Computed values

1. Al8SbAs7 (F-43m), Co on Al's site, an ordered alloy, on the 16e site with 3 As + 1 Sb neighbours at a mean 2.49 Å: HSE06 r<sub>min</sub>(Co–As), charge state q = 0 2.42 Å, displacement of Co from the lattice site in charge state 0 0.08 Å, r<sub>min</sub>(Co–As), charge state q = -1 2.43 Å, displacement of Co from the lattice site in charge state -1 0.05 Å